| compound | case | method | remark | ³⁵Cl isotropic hyperfine coupling constant [MHz] | anisotropic ³⁵Cl hyperfine parameter b (A∥ = a + 2b) [MHz] |
|---|---|---|---|---|---|
| 4H-SiC | defect pair of a Cl-on-C substitution and a P-on-Si substitution, 4H polytype, charge -1, spin 1/2, on the hexagonal site of C and the quasi-cubic site of Si, about C1 symmetry, nucleus: Cl with 2 Si at 2.11 to 2.41 Å, part of the defect, 2.41 Å from the atom with the most spin | r²SCAN on HSE06 geometries | the isotropic part lacks core polarization; in a test radical the isotropic part was over 25% off the all-electron value | 26.8 | 2.82 |